Calculated properties

When an O atom (bonded to 2 Ga and 1 Zn; 2.98 Å from the defect) at interstitial H (charge +1; as a hydroxyl; nearest metals In at 2.7 Å, In at 2.8 Å, Zn at 2.8 Å, Zn at 2.8 Å and Ga at 3.1 Å) in amorphous In-Ga-Zn oxide (In:Ga:Zn = 2:1:3) is calculated with HSE06 on r²SCAN geometries (remark: such values missed their lab check; a learned potential made the glass; includes a lasting rearrangement of the glass), the C_Q (e²qQ/h) of ¹⁷O is 4.99 MHz.

We ran r²SCAN ΔSCF on r²SCAN+rVV10 geometries on a C atom (in C4H8O; bonded to 2 H and 2 C; one of 2 alike) of reacted butanal (turned into C5H11O (with CH3 from the slab, on Si)) on (101) face of alpha-cristobalite SiO2 with 2.4 O-bound trimethylsilyl groups and 2.4 OH groups per square nanometre (adsorbed at a surface density of 0.61 × 10¹⁴ per cm²) (remark: not checked against measurements; one of several forms of this termination; other products may be lower) and found that its core-level C 1s binding-energy shift (relative to C bonded to 2 H and 2 C in gaseous butanal, a mean over 2 such atoms) is -1.34 eV, its initial-state part of the C 1s shift (relative to C bonded to 2 H and 2 C in gaseous butanal, a mean over 2 such atoms) is -0.64 eV and its final-state (screening) part of the C 1s shift (relative to C bonded to 2 H and 2 C in gaseous butanal, a mean over 2 such atoms) is -0.70 eV.

We ran rev-vdW-DF2 on inward diffusion of F at the Ir(111) surface (the most weakly bound atom of an adsorbed layer of 10.3 F atoms/nm² (6 per cell), with the others left on the surface, from its most stable site on the surface to that 2.15 to 4.3 Å deep) (remark: not checked against measurements; the saddle leads to a state with a displaced host atom) and found that its overall activation barrier E_a (not ZPE-corrected) is 6.20 eV.

When initially clean Ag(111) after adsorption of 4.6 N atoms per nm² (0.86 nm² slab cell) is calculated with r²SCAN+rVV10 (remark: a rebuilt layer, which a real surface needn't reach; from a provisional projection), the initial-state average ICOHP of the back bonds to Ag left unbroken, for surface Ag that gains 1 added N neighbors is -0.60 eV and the post-modification mean ICOHP of surviving Ag-Ag back bonds at surface Ag bonded to 1 added N is -0.55 eV.

When In on Hf's site near the interface of amorphous HfO2 on amorphous InGa3Zn2O8 (2.2 Å into the amorphous HfO2 from interface 2, at a site bonded to 6 O) is calculated with r²SCAN (remark: one site in one model; shallow levels aren't counted), the preferred charge state for a Fermi level at the valence band top of amorphous InGa3Zn2O8 is 0.00 e and the stable charge state at the CBM of amorphous InGa3Zn2O8 is -1 e.

We ran ωB97M-V//ωB97X-D3(BJ) on the reaction of AlH2(CH3) with H2 to form AlH3 and CH4 in the gas phase and found that its Eckart tunnelling correction κ for the highest-energy TS at 100 °C is 5.3, its Eckart tunnelling correction κ for the highest-energy TS at 200 °C is 2.5, its Eckart tunnelling correction κ for the highest-energy TS at 300 °C is 1.8 and its Eckart tunnelling correction κ for the highest-energy TS at 400 °C is 1.5.

We ran transition-state theory on HSE06-D3(BJ)//r²SCAN+rVV10 on the reaction AsH2* + H* → AsH* + H2(g) (elimination from an adsorbed fragment; the group's H leaves with the other site's H) at the two atoms of one dimer (Ge-AsH2 and Ge-H) on otherwise H-terminated Ge(001)-(2×1) (in-plane supercell area 2.56 nm²) (remark: not checked against measurements) and found that its decadic logarithm of the kinetic constant for passing over the barrier, k in s⁻¹, at 300 °C is -1.5, its decadic logarithm of the kinetic constant for passing over the barrier, k in s⁻¹, at 400 °C is 0.9 and its decadic logarithm of the kinetic constant for passing over the barrier, k in s⁻¹, at 500 °C is 2.6.

When a pair made of zirconium replacing aluminum and carbon replacing nitrogen in AlN (charge -1, spin 1/2, about Cs symmetry, nucleus: Al with 4 N at 1.87 to 1.93 Å, 2.91 Å from the atom with the most spin, mean of 2 alike) is calculated with r²SCAN on HSE06 geometries (remark: the isotropic part lacks core polarization), the isotropic hyperfine parameter a for ²⁷Al is -3.73 MHz and the ²⁷Al anisotropic hyperfine constant b (A∥ = a + 2b) is 2.60 MHz.

We ran rev-vdW-DF2 on the band of the antisymmetric N-C stretch of CH3 bonded to N (mixed with the bend of OH bonded to two Al; rock of CH3 bonded to N; one mode per cell) at the reacting site before the step O-H* + O-SiMe2(NMe2)* → (O)2SiMe2* + HNMe2 (earlier: SiMe2(NMe2)2 binds at O-H and loses NMe2 as HNMe2) on OH-terminated α-Al2O3(0001) with 15.3 bridging OH nm⁻² (1.4 nm² per periodic cell) (remark: not checked against measurements) and found that its absolute IR intensity A per cell (E-field perpendicular to the surface) is 0.2 km/mol.

When 2H-MoSe2 (space group P63/mmc) with W replacing 4.17% of the Mo atoms (6.7×10²⁰ cm⁻³) (layered bulk, neutral dopants in a periodic supercell, undoped r2SCAN+rVV10 lattice parameters, without SOC) is calculated with HSE06 on r²SCAN+rVV10 geometries (remark: not checked against measurements), the valence-band shift ΔE_v relative to the undoped crystal, aligned at the host cores is 0.002 eV, the valence-band-edge spectral weight after doping is 100 %, the percentage contribution of tungsten to the valence band maximum (VBM) is 2.2 %, the doping-induced conduction band edge shift (aligned at the host cores) is 0.005 eV, the CBM spectral weight is 99 % and the percentage contribution of tungsten to the conduction band minimum (CBM) is 1.1 %.

We ran r²SCAN on a pair made of oxygen replacing carbon and nitrogen replacing carbon in 4H-SiC (h-site C next to h-site C, N↑ − N↓ equivalent to 1 μB with defect charge +2 and 0 μB with defect charge +1, not the ground-state form but a metastable one at charge +1) (remark: the pair isn't bound at some charges; such values missed their lab check) and found that its Franck–Condon shift d_FC in charge state +2, from the geometry of charge state +1 is 1.11 eV, its S_HR in charge state +2, from the geometry of charge state +1 is 28, its energy of the effective phonon mode at charge +2, 1D configuration coordinate for the +2/+1 transition is 37 meV, its Franck–Condon shift d_FC in charge state +1, from the geometry of charge state +2 is 0.57 eV, its S_HR in charge state +1, from the geometry of charge state +2 is 14 and its energy of the effective phonon mode at charge +1, 1D configuration coordinate for the +2/+1 transition is 35 meV.

We ran ωB97X-D3(BJ) on the reactant complex of the gas-phase oxidative addition Ru(dmbd)(CO)2 + HF → RuH(dmbd)F(CO)2 (singlet; dmbd: 2,3-dimethylbutadiene) and found that its ΔS(298 K, 1 bar) relative to separated reactants is -126.7 J/(mol K) and its Hirshfeld charge of the first reactant fragment is -0.03 e.

We ran RPBE on vacancy-assisted diffusion of substitutional manganese on nickel sites in Ni (path: the lowest for long-range travel) (remark: a rival form or path lies close; this method missed its lab check) and found that its activation energy for migration under hydrostatic strain, volume change -1.5% is 1.074 eV, its activation energy for migration under hydrostatic strain, volume change +1.5% is 1.012 eV, its E_m at -2% biaxial (111) in-plane strain, most favourable orientation is 1.084 eV, its E_m at +2% biaxial (111) in-plane strain, most favourable orientation is 0.985 eV, its E_m under [100] uniaxial stress at -1% strain (most favourable orientation) is 1.008 eV and its E_m under [100] uniaxial stress at +1% strain (most favourable orientation) is 0.977 eV.

We ran RPBE on r²SCAN geometries on iridium impurity atoms dissolved in Al (space group Fm-3m) (remark: the same calculation in r2SCAN missed its lab check on differences between solutes) and found that its Q_vac (equilibrium, from the most stable site) is 1.95 eV.

We ran r²SCAN on germanium impurity atoms dissolved in Ti5Si3 (space group P6_3/mcm) (element-rich limits at μ_i = μ_i(pure element) or where a vacancy formation energy reaches zero, other compounds neglected) (remark: not checked against measurements) and found that its equilibrium activation energy for diffusion by the interstitial mechanism, relative to its most stable site (Ti-rich limit) is 4.42 eV and its equilibrium activation energy for diffusion by the interstitial mechanism, relative to its most stable site (Si-rich limit) is 2.50 eV.

We ran HSE on a pair made of yttrium replacing lanthanum and hafnium replacing lanthanum in A-type La2O3 (lowest formation energy configuration for each q) (remark: not checked against measurements) and found that its relaxation volume of the defect with charge +1, electron chemical potential at the VBM is -8.7 Å³, its relaxation volume of the defect with charge +1, electron chemical potential at the CBM is -7.9 Å³, its biaxial strain coefficient of the formation energy ((001) plane, tensile strain positive) in charge state +1, Fermi energy at the valence-band maximum is 203 meV/%, its minimum ∂E_form/∂ε over orientations, uniaxial tension along [100] with lateral relaxation, charge state +1, Fermi level at E_v is 28 meV/% and its maximum strain derivative of the defect formation energy over orientations, uniaxial tension along [100], charge state +1, Fermi level at the VBM is 41 meV/%.

We ran harmonic transition-state theory on optB88-vdW//rev-vdW-DF2 on the reaction Ni(CH2CHCH2)(Cp)* → Ni(CH2CHCH)(Cp)* + H* on Ni/Si-terminated NiSi(111) precovered with 5.2 Cl per nm² (slab cell with a surface area of 1.16 nm²) (remark: the same calculation in rev-vdW-DF2 missed its lab check on clean surfaces' barriers; the layer rearranges into a higher form than its reference, and a lower one may exist; the search may have missed a lower arrangement of the layer; the barrier may be too low, as DFT didn't follow the whole path; may be too fast, as any rise to the separated fragments isn't counted) and found that its log₁₀ of the forward rate constant k_f (s⁻¹) at 200 °C is 4.9, its log₁₀ of the forward rate constant k_f (s⁻¹) at 300 °C is 6.1 and its log₁₀ of the forward rate constant k_f (s⁻¹) at 400 °C is 6.9.

When a pair made of nitrogen replacing oxygen and nitrogen replacing oxygen in HfO2 (space group Pca2_1) (charge +3, spin 1/2, on the O site with 3 Hf at a mean 2.10 Å and the O site with 4 Hf at a mean 2.18 Å, about C1 symmetry, nucleus: Hf with 6 O at 1.96 to 2.35 Å and 2 N at 2.21 to 2.70 Å, 2.7 Å from the atom with the most spin) is calculated with r²SCAN on HSE06 geometries (remark: the electron may be partly the host's own; the isotropic part lacks core polarization), the ¹⁷⁷Hf isotropic hyperfine parameter a_iso is 67.1 MHz and the dipolar ¹⁷⁷Hf hyperfine coupling constant T (A∥ = a_iso + 2T) is 6.56 MHz.

We ran ωB97X-D3(BJ) on gaseous NbCl4(NHtBu) (name: (tert-butylamido)tetrachloroniobium) and found that its distance from the Nb centre to the nearest ligand Cl atom is 2.293 Å, its longest Nb–Cl distance from the central atom to a ligand is 2.335 Å, its Nb–N distance is 1.883 Å, its minimum bond angle θ(Cl–Nb–Cl) is 87 deg, its maximum Cl-Nb-Cl angle is 168 deg and its smallest Cl–Nb–N valence angle is 96 deg.

We ran transition-state theory on HSE06//r²SCAN+rVV10 on Au single adatom on one-layer MoS2, 3% biaxial stretch (remark: the same calculation in r2SCAN+rVV10 missed its lab check on barriers; the prefactor is assumed, and may be tenfold off; only a scale, as the barrier is under 3 kT) and found that its hopping rate per path in the easiest direction at 25 °C is 4.1e+11 s⁻¹, its hopping rate per path in the easiest direction at 100 °C is 8.8e+11 s⁻¹, its hopping rate per path in the easiest direction at 250 °C is 2.3e+12 s⁻¹ and its hopping rate per path in the easiest direction at 400 °C is 4.2e+12 s⁻¹.

We ran r²SCAN+rVV10 on a free-standing (111) film of 5 cation layers cut from cubic (fluorite, Fm-3m) CeO2 (with 3 HCl taken up on each face per 51 Å² cell) (remark: not checked against measurements) and found that its bond length averaged over cation layer 1 as counted from each of the two surfaces is 2.357 Å, its bond length averaged over cation layer 2 as counted from each of the two surfaces is 2.349 Å and its bond length averaged over cation layer 3 as counted from each of the two surfaces is 2.349 Å.

When the reaction Ti(N(CH3)2)2Cl2* + H* → Ti(N(CH3)2)Cl2* + HN(CH3)2* on Al-terminated γ-TiAl(110) precovered with 6.6 H per nm² (1.37 nm² cell) is calculated with harmonic transition-state theory on optB88-vdW//rev-vdW-DF2 (remark: the same calculation in rev-vdW-DF2 missed its lab check on clean surfaces' barriers; the layer rearranges into a lower form than its reference; the layer has a lower arrangement that the search missed; the barrier may be too low, as DFT didn't follow the whole path; DFT didn't follow the whole path; may be too fast, as any rise to the separated fragments isn't counted), the log10 of the forward rate constant in s⁻¹ at 200 °C, per site at unit coverages is -6.7, the log10 of the forward rate constant in s⁻¹ at 300 °C, per site at unit coverages is -3.1 and the log10 of the forward rate constant in s⁻¹ at 400 °C, per site at unit coverages is -0.6.

When an ordered monolayer of the silanetriol C4H12O3Si (O-H* + R-Si(OH)3 → O-Si(OH)2R* + H2O, R = butyl) on hydroxylated monoclinic ZrO2(-111), with 4.5 bridging OH per nm² (2.25 molecules per nm², 1 per cell) is calculated with rev-vdW-DF2 (remark: this kind of calculation missed its lab check; such changes were mostly too negative; the silanes aren't cross-linked; protons moved, so the layer isn't quite the equation's product; includes a rearrangement of the surface), the surface-dipole contribution to the work function change on coating (vacuum-level step, no band bending) is -0.70 eV.

We ran transition-state theory with Eckart tunneling on PW6B95-D3(BJ)//ωB97X-D3(BJ) on the gas-phase ligand exchange Ti(N(CH3)2)3Cp + Zn(C2H5)2 → Ti(N(CH3)2)2(C2H5)Cp + Zn(N(CH3)2)(C2H5) (remark: not checked against measurements; part of the path wasn't followed, so the barrier may be higher) and found that its log10 k at 100 °C (high-pressure limit, k in cm³ molecule⁻¹ s⁻¹) is -27.4, its log10 k at 200 °C (high-pressure limit, k in cm³ molecule⁻¹ s⁻¹) is -25.3, its log10 k at 300 °C (high-pressure limit, k in cm³ molecule⁻¹ s⁻¹) is -24.0 and its log10 k at 400 °C (high-pressure limit, k in cm³ molecule⁻¹ s⁻¹) is -22.9.

When Ni(CH2CHCH2)2* → Ni(CH2CHCH2)(CH2CHCH)* + H* on Al/Ni-terminated NiAl(110) with 10.7 H per nm² already adsorbed (slab cell with a surface area of 0.94 nm²) is calculated with harmonic transition-state theory on RPBE//rev-vdW-DF2 (remark: the layer rearranges into a higher form than its reference, and a lower one may exist; may be too fast, as any rise to the separated fragments isn't counted; the reactant is unbound in this method, so this means little), the log₁₀ of the forward rate constant k_f (s⁻¹) at 200 °C is -1.0, the log₁₀ of the forward rate constant k_f (s⁻¹) at 300 °C is 1.5 and the log₁₀ of the forward rate constant k_f (s⁻¹) at 400 °C is 3.2.

We ran GGA-PBEsol on interfacial diffusion of Nb at the Cu(111)/β-Si3N4(0001) coincidence interface (coincidence-site match of 9:1 surface cells, θ = 0°, Si3N4 strain -0.3%, -0.3%) (remark: the same calculation in r2SCAN missed its lab check; an idealized interface) and found that its solute segregation energy from the preferred site in bulk copper (negative for binding) is -0.68 eV.

When an orthorhombic (Pca2_1) HfO2(001) ferroelectric capacitor with Ti-terminated TiN(111) electrodes at zero bias (8 cation planes thick, rock-salt TiN strained to fit the film, abrupt single-domain model, polarization counted from cubic fluorite, with 1/2 O removed and 1/2 N added for each outermost cation at its top interface, polarized away from the top interface, planes counted from the interface that the polarization points away from) is calculated with r²SCAN+rVV10 (remark: not checked against measurements), the plane-resolved DOS at E = E_F in cation plane no. 1 is 0.089 per eV per cation, the plane-resolved DOS at E = E_F in cation plane no. 2 is 0.0073 per eV per cation, the plane-resolved DOS at E = E_F in cation plane no. 3 is 0.00041 per eV per cation, the plane-resolved DOS at E = E_F in cation plane no. 4 is 3.9e-05 per eV per cation, the plane-resolved DOS at E = E_F in cation plane no. 5 is 0.00011 per eV per cation and the plane-resolved DOS at E = E_F in cation plane no. 6 is 0.0014 per eV per cation.

We ran r²SCAN on r²SCAN+rVV10 geometries on a C atom (bonded to H and 2 C; one of 3 alike) of intact adsorbed pyridine on Si0.5Ge0.5(100)(2×1) surface with one chlorine atom bonded to each end of every dimer (adsorbed at a surface density of 0.82 × 10¹⁴ per cm²) (remark: one random arrangement of the alloy; a bond of the surface opens; less sure, as electrons probably drifted into a level that the hole pulls down) and found that its Bader charge of C with the core hole (hole charge included) is -1.24 e and its adsorbate Bader electron gain in the core-hole state (overstates charge transfer) is 0.27.

We ran r²SCAN+rVV10//rev-vdW-DF2 on the elementary step ZrCl4(ads) + SiCl3(ads) → ZrCl3(ads) + SiCl4(ads) on Si-terminated ZrSi2(021) (c < a < b axis setting) (remark: this method puts whole depositions too far uphill) and found that its reaction energy relative to isolated adsorbed species, without coadsorbate interactions is 0.97 eV.

When iridium replacing magnesium in MgZnSe2 (space group P-4m2) (ordered alloy) is calculated with DD-RSH-CAM (remark: spin-orbit coupling matters here, and is left out; less sure for a partly filled d or f shell; a charge may not be stable), the (3+/2+) defect level above the top of the valence band is 0.02 eV and the (3+/2+) defect level below the bottom of the conduction band is 3.73 eV.

We ran PBE0-D3(BJ)/SMD//B3LYP-D4 on the aqueous oxidation of the Si-As bond of SiF3-AsH2 (a cluster model of arsenic-doped silicon) by peracetic acid (3 further explicit waters, etchant at 1 mol/L, multistep oxidation) (remark: this method missed its lab check) and found that its Gibbs free energy barrier at 25 °C (largest rise from the reactants or any preceding minimum) is 50.7 kJ mol⁻¹ and its log10 of the per-bond transition state theory rate in s⁻¹ at 25 °C in 1 M etchant is 3.9.

When oxygen vacancy (V_O) in the vicinity of the GeO2/Ge(110) interface (in a-GeO2 5.2 Å from interface 1, at a site bound to 2 Ge, Fermi energy at the Ge valence-band edge, against the isolated O2 molecule) is calculated with HSE (remark: one site in one model; a charge may be bound only by the small cell; not checked against measurements), the formation energy for a defect charge of -2 is 4.86 eV.